Simulation summary

Crystal & Space group & Case & Theory & Remark & Result \\
\hline
Ga3InCdMgO8 & R3m, no. 160 & - & DFT (PBEsol) & - & E_f -1.89 eV atom⁻¹ \\
SnGeO4 & Pmn21, no. 31 & +2.25% shear, axes [001] and [100] & HSE06@PBE & - & theoretical bandgap 2.36 eV \\
Al2CuRu & Cmme, no. 67 & uniaxial strain ε = -1.2% along [100] & DFT (r2SCAN) & - & volume per atom 13.1 Å^3/atom \\
WTaGe2 & R-3m, no. 166 & - & PET-OMAD-S (machine-learned potential) & - & elastic constant C44 106.3 GPa; ν_H 0.409; isotropic aggregate V_P 4.180 km s⁻¹; shear sound speed (polycrystalline) 1.643 km s⁻¹; θ_D from elastic constants 215.6 K \\
MnPtPdNi & Pmmm & on the lattice of MnCoPdNi & DFT (PBE) & - & D(E) averaged from about 0.2 eV below to about 0.2 eV above E_F 0.891 states/eV per atom; Fermi velocity averaged over the Fermi surface 3.128 10⁵ m/s; spin polarization P close to the Fermi level 10.59 %; highest spin moment of any atom 3.321 μ_B \\
Ni3Co3WTi & Pmm2, no. 25 & - & PET-OMat-S (machine-learned potential) & without LO-TO splitting & ω_max(Γ) 269 cm⁻¹ \\
Co7BiO12 & Im-3, no. 204 & - & PBE+U & - & volume per atom 9.3 Å^3/atom \\
SnTiPbSrO6 & F-43m, no. 216 & - & DFT (PBE) & - & volume per atom 13.2 Å^3/atom \\